Simulation summary

CuCrS2 (space group R3m), (11-20) surface, 6.9 Å film by SCAN => ionization energy 5.14 eV
ZrTiZnGa (space group I-4m2, tetragonal), (100) face, t_film = 6.2 Å by HSE06 hybrid DFT => work function 3.81 eV